crystal  space group  case  theory  remark  result
Al$_{3}$V  I4/mmm  pair made of oxygen in an interstitial position and an aluminum-site vacancy, vacancy on the 4d Al site of the D0₂₂ structure  RPBE + defect scattering theory  not checked against measurements; only the initial slope, as a whole at.% may add far less; may not be converged with the cell's size; it's magnetic in only some functionals  Tr(Δρ$_{0}$)/(3c) (c → 0) 218 μΩ cm per at.%
gas-phase dissociation TePh2 → TePh + Ph  -  -  ωB97M-V//ωB97X-D3(BJ)  not checked against measurements  bond dissociation energy at 0 K 2.65 eV
Ge(111) surface with each topmost Ge atom bonded to one H atom  -  etch step (*Ge)SiF3 + H2O(g) → *GeH + SiF3(OH)(g) (H2O breaking the last Si-Ge back bond), lateral cell size: 1.25 nm²  r2SCAN+rVV10  not checked against measurements  E$_{ads}$ = E(surface + reactant) − E(surface) − E(reactant) -0.24 eV; ΣE(isolated products) − ΣE(isolated reactants) -0.78 eV; energy change on forming the adsorbed products from the separated reactants -1.01 eV; desorption energy of the gas-phase product 0.23 eV
the reaction Ti(N(CH3)2)2Cl2* → Ti(N(CH3)2)Cl2* + N(CH3)2* on Si-terminated C54-TiSi2(111) precovered with 17.6 Ti per nm²  -  1.36 nm² cell  harmonic transition-state theory on r2SCAN+rVV10//rev-vdW-DF2  the same calculation in rev-vdW-DF2 missed its lab check on clean surfaces' barriers; the program warned about an electronic state; may be too fast, as any rise to the separated fragments isn't counted  log10 of the reactive sticking coefficient at 300 °C 0.0
diamond cubic Si  Fd$\bar{3}$m  pair made of substitutional bismuth and substitutional carbon, total spin moment of 0 μB in the +1 charge state and 1 μB in the 0 charge state  HSE06  such values missed their lab check  relaxation energy in charge state +1, from the equilibrium geometry of charge state 0 0.33 eV; Huang–Rhys factor in charge state +1, starting from the geometry of charge state 0 10; accepting-mode phonon energy ħΩ for charge state +1, along the +1/0 configuration coordinate 33 meV; relaxation energy in charge state 0, from the equilibrium geometry of charge state +1 0.19 eV; Huang–Rhys factor in charge state 0, starting from the geometry of charge state +1 8.3; accepting-mode phonon energy ħΩ for charge state 0, along the +1/0 configuration coordinate 22 meV
amorphous Si3N4 with 4.3 NH2 and 4.3 NH per nm²  -  band of the symmetric Si-C stretch of CH3 bonded to Si (one mode per cell) at the reacting site after the step N-H* + SiMe3(NMe2) → N-SiMe3* + HNMe2, 1.2 nm² cell  PBEsol  such values missed their lab check in r2SCAN+rVV10; one small patch, and a learned potential made the glass; the product may have lower forms; less sure, as it couples to atoms that were held  harmonic frequency ω 628 cm⁻¹
α-Al2O3  R-3c  Mg on Al's site next to N on O's site, charge 0, spin 1, about C1 symmetry, nucleus: Mg with 5 O at 1.90 to 2.13 Å and 1 N at 2.30 Å, part of the defect, 2.3 Å from the atom with the most spin  HSE06  -  ²⁵Mg quadrupolar coupling constant C$_{Q}$ 8.00 MHz; η 0.22; spin density integrated over the atom's Voronoi cell 0.017 electrons; local s-channel spin population (PAW-sphere projection) -0.001 electrons; local p-channel spin population (PAW-sphere projection) 0.002 electrons; d-orbital spin population in the atom's PAW sphere 0.003 electrons
iridium interstitial in amorphous TiO$_{2}$  -  Fermi level in the centre of the gap  PBEsol on r2SCAN geometries  not checked against measurements; a learned potential made the glass  charge state with the lowest formation energy 3 e
bare GaN(10-10)  -  ordered monolayer of the phosphonic acid C18H39O3P (R-PO(OH)2 → RPO3H* + H*, R = octadecyl, H* on a surface anion), 3.04 molecules per nm², 1 per cell  BEEF-vdW on rev-vdW-DF2 geometries  not checked against measurements; protons moved, so the layer isn't quite the equation's product  grafting energy per molecule from the vapour onto the ungrafted surface (favourable when negative) -5.94 eV
SiOₓ (amorphous, x = 1.5, cell formula Si$_{44}$O$_{66}$)  -  one He atom, at one cell's bottleneck, in a ring of 7 Si and 5 O atoms, centred 2.28 Å from the nearest atom of the undisturbed glass, closest contact He to O 2.38 Å  rev-vdW-DF2 on r2SCAN+rVV10 geometries  not checked against measurements; the glass is a bond-switching model  permeation activation energy E$_{P}$ (maximum along the most favorable pathway through the glass, measured from the free gas) 0.21 eV; migration barrier from the lowest-energy site to the highest saddle point on the most favorable path through the glass 0.27 eV
rutile MgF2  P42/mnm  Rh on Mg's site  r2SCAN with HSE06 band edges  less sure for a partly filled d or f shell; the host's gap may be too narrow  E(+/0) - E$_{VBM}$ 4.69 eV; E$_{CBM}$ - E(+/0) 4.78 eV; E(0/−) - E$_{VBM}$ 6.66 eV; E$_{CBM}$ - E(0/−) 2.80 eV
hydroxylated hexagonal La$_{2}$O$_{3}$(0001) surface at a coverage of 10.0 OH nm⁻²  -  surface O atom (bonded to 3 La, and to Ta of the adsorbate; 0.2 Å below the adsorbate-free surface's top heavy atom) beside the adsorbed product of the step O-H* + O-Ta(NMe2)4* → (O)2Ta(NMe2)3* + HNMe2 (earlier: Ta(NMe2)5 binds at O-H and loses NMe2 as HNMe2), adsorbate coverage of 0.83 per nm²  HSE06 ΔSCF on r2SCAN+rVV10 geometries  its lab check passed, but had no case like this; one of several forms of this termination; the surface is metastable, as it has a lower form; the substrate's O line converged slowly; the product may have lower forms; a little less sure, as it converged slowly  O 1s core-level shift with respect to the substrate line 0.51 eV
amorphous Ga-Zn oxide (Ga:Zn = 2:1)  -  O atom (neighbours Ga at 1.86 Å (which has 4 O), Ga at 1.87 Å (4 O), Zn at 1.98 Å (4 O); 2.4 Å from the defect) at an O vacancy (charge +2; the missing O was bonded to 2 Ga and 1 Zn; nearest metals Zn at 1.7 Å, Ga at 2.2 Å, Ga at 2.6 Å, Ga at 3.1 Å and Zn at 3.1 Å)  HSE06 on r2SCAN geometries  such values missed their lab check; a learned potential made the glass; includes a lasting rearrangement of the glass  electric quadrupole coupling constant C_Q of the O-17 nucleus 5.84 MHz; quadrupole asymmetry parameter η 0.61
gaseous Si(iBu)F3  -  name: trifluoro(isobutyl)silane  binary-encounter-Bethe (BEB) theory on G0W0 levels//ωB97X-D3(BJ)  not checked against measurements  total electron ionization cross section at 100 eV 16.4 Å²; total electron ionization cross section at 200 eV 13.7 Å²; total electron ionization cross section at 500 eV 8.44 Å²; total electron ionization cross section at 1000 eV 5.21 Å²
slab model of the monoclinic HfO$_{2}$ ($\bar{1}$11) surface (P21/c, free-standing, 6 cation layers)  -  2 H$_{2}$O adsorbed on each face and 2 Al for Hf with 1 V_O, all per 44 Å² cell, dopants in the subsurface (second) cation layer  r2SCAN on r2SCAN+rVV10 geometries  not checked against measurements  reaction energy for Al doping from corundum with monoclinic HfO$_{2}$ as the by-product 1.149 eV per Al
[RuO(OH)$_{4}$](aq) + C$_{2}$H$_{2}$O$_{4}$ ⇌ [RuO$_{2}$(C$_{2}$O$_{4}$)(H$_{2}$O)](aq) + 2 H$_{2}$O  -  ligand, in any protonation state: oxalate  r2SCAN-D4/SMD//B3LYP-D4 with 12 explicit outer waters  not checked against measurements, and ωB97M-V/SMD's mean absolute error on binding constants is 2.5 log units; a structure keeps a stray imaginary mode  decadic logarithm of K$_{eq}$ at 25 °C 2.2
the reaction HI* → H* + I* on Mo/Si-terminated tetragonal MoSi2(110)  -  -  harmonic transition-state theory on RPBE//rev-vdW-DF2  -  200 °C forward rate constant, log10(k/s⁻¹) 11.4; 300 °C forward rate constant, log10(k/s⁻¹) 11.6; 400 °C forward rate constant, log10(k/s⁻¹) 11.8; lg(k$_{rev}$/s⁻¹) at 300 °C, site-normalised, unit coverages 1.6; log10 of the reactive sticking coefficient at 300 °C -1.4
ordered AlSb$_{0.75}$As$_{0.25}$  P$\bar{4}$3m  copper in an interstitial position, chemically ordered alloy  r2SCAN+rVV10  -  copper Bader net charge at a total defect charge of +1 -0.09 e; copper Bader net charge at a total defect charge of 0 -0.08 e
clean amorphous HfO$_{2}$ with adsorbed O$_{2}$  -  molecular adsorbate, areal density 0.84 nm⁻²  r2SCAN+rVV10  one small patch, and a learned potential made the glass  shortest bond length between an O atom of the adsorbate and an Hf atom of the surface 2.46 Å; largest change in d(O–O) from the free to the adsorbed molecule 0.002 Å
reaction Ni(CH2CHCH2)(Cp)* → Ni(CH2CHCH2)* + (Cp)* on Ni-terminated δ-Ni2Si(100) (axes b < a < c) precovered with 5.7 CH3 per nm²  -  periodic surface cell of 1.05 square nanometres  optB88-vdW//rev-vdW-DF2  the same calculation in rev-vdW-DF2 missed its lab check on clean surfaces' barriers; the layer rearranges into a higher form than its reference, and a lower one may exist; any barrier to entering the layer is left out; no saddle, and the path may rise further  highest energy on the proposed pathway, relative to the vapour-phase reactant -0.19 eV
SiCl$_{2}$ adsorbed on the Rh (100) facet  -  -  r2SCAN+rVV10//rev-vdW-DF2  the same calculation in rev-vdW-DF2 missed its lab check on binding energies; some starts fell apart, so it may be short-lived  adsorption free energy in the harmonic approximation at 200 °C and 10 Pa -2.90 eV; adsorption free energy in the harmonic approximation at 300 °C and 10 Pa -2.64 eV; adsorption free energy in the harmonic approximation at 400 °C and 10 Pa -2.39 eV
aqueous oxidation of the Si-Si bond of Si(OH)3-SiH2BH3⁻ (a cluster model of boron-doped silicon) by H2O2  -  3 additional explicit water molecules, 1 M etchant, stepwise oxidation, alternative to the lowest pathway found  ωB97M-V/C-PCM//B3LYP-D4  this method missed its lab check  maximum Gibbs energy rise from the reactants or any minimum to a later transition state at 25 °C 130.4 kJ mol⁻¹
reactant complex of the gas-phase abstraction Ni(Me-amd)2 + H → Ni(CH3NC(CH3)NCH2)(Me-amd) + H2  -  doublet; Me-amd: N,N'-dimethylacetamidinate  PW6B95-D3(BJ)//ωB97X-D3(BJ)  not checked against measurements  ΔH_298 with respect to the isolated reactants -101.3 kJ mol⁻¹
α-cristobalite SiO$_{2}$(101) surface with 4.9 single silanols/nm²  -  etch step (*O)2(*S)SiF + HF(g) + NH3(g) → (*O)2SiF2 + *SH + NH3(g) (HF breaking the Si-S back bond, with NH3 as the proton's relay; S in place of one of the site's O neighbours), lateral cell size: 1.63 nm²  rev-vdW-DF2//r2SCAN+rVV10  not checked against measurements; a proton is already shared or passed in the adsorbed state  coadsorption energy E$_{coads}$ of both reactant molecules (negative = bound) -1.67 eV
4H-SiC  -  molybdenum in an interstitial position, 4H polytype, charge +3, spin 3/2, about C3v symmetry, nucleus: Si with 4 C at 1.87 to 1.88 Å, 3.97 Å from the atom with the most spin, mean of 3 alike  HSE06  the ground state is unsure; the isotropic part lacks core polarization  ²⁹Si isotropic hf coupling (A$_{xx}$ + A$_{yy}$ + A$_{zz}$)/3 5.00 MHz; anisotropic ²⁹Si hyperfine constant b (A∥ = a + 2b) 0.16 MHz
polar orthorhombic (Pca21) Hf$_{0.5}$Zr$_{0.5}$O$_{2}$ with La on 6.25% of the cation sites and P on 6.25% of the cation sites  -  all stresses relaxed to zero, one SQS model Hf$_{14}$Zr$_{14}$La$_{2}$P$_{2}$O$_{64}$, homogeneous (not domain-wall) switching with polar and spacer layers swapped  HSE06 on r2SCAN+rVV10 geometries  not checked against measurements; the polar phase is strongly distorted; a more distorted form of the stress-free polar phase is lower  activation barrier for ferroelectric switching 34.3 meV per formula unit
amorphous InGaZnO4  -  O atom (neighbours Ga at 1.84 Å (which has 4 O), Zn at 1.93 Å (4 O), Zn at 2.04 Å (4 O); 2.97 Å from the defect) at an O vacancy holding one H (charge -1; as H on metal; the missing O was bonded to 1 Ga and 3 Zn; nearest metals Zn at 1.6 Å, Zn at 1.8 Å, Ga at 1.9 Å, Zn at 2.0 Å and In at 3.4 Å)  LAK ΔSCF on r2SCAN geometries  not checked against measurements; a learned potential made the glass; metals trap two of the electrons, and in HSE06 such forms are almost never as stable as charge +1; without the cell's charged background, about 0.2 eV higher per unit of positive charge  O 1s core-level shift (CLS) from the mean O binding energy in the pristine film -0.29 eV
HfC  Fm$\bar{3}$m  iridium substituting for hafnium  PBEsol on r2SCAN geometries  not checked against measurements  dissolution energy of Ir with elemental bulk Ir and Hf as reference states 4.52 eV
gaseous AlFCl  -  name: chlorofluoroaluminium  binary-encounter-Bethe (BEB) theory on G0W0 levels//ωB97X-D3(BJ)  not checked against measurements  electron energy E$_{max}$ at peak ionization cross section 73 eV
the gas-phase dissociative ionization e⁻ + PhPO3H2 → C6H6O2P⁺ (SMILES O=[P](O)c1ccccc1) + OH + 2 e⁻  -  parent molecule: phenylphosphonic acid  CCSD(T)//ωB97X-D3(BJ)  not checked against measurements  thermodynamic threshold energy at 0 K 12.02 eV
polar orthorhombic (Pca21) ZrO2 with Ho on 6.25% of the cation sites and compensating vacancies on 1.56% of the O sites  -  stress-free, one quasi-random Zr30Ho2O63 cell, single domain, axis 1 the long one and 3 along the polarization as counted from fluorite  HSE06  not checked against measurements  d33 -1.4 pm/V; d31 -3.3 pm/V; d32 -2.7 pm/V; d15 -3.6 pm/V; d24 7.5 pm/V; d$_{33,f}$ with in-plane substrate clamping, along c -3.15 pm/V
an O vacancy near the interface of amorphous SiO2 on β-Ga2O3(-201)  -  1.7 Å into the β-Ga2O3 from interface 2, at a site bonded to 3 Ga  HSE06  one site in one model; a nearby site is lower; a lower state of another sort isn't counted; not converged with the cell's size; this method missed its lab check  (+2/0) charge transition level above the VBM of β-Ga$_{2}$O$_{3}$ 2.93 eV; transition level below conduction band of β-Ga2O3 (+2/0) 1.26 eV; E(+2/0) − E$_{V}$, with E$_{V}$ of amorphous SiO$_{2}$ 3.30 eV; E$_{c}$ − E(+2/0), amorphous SiO$_{2}$ 4.17 eV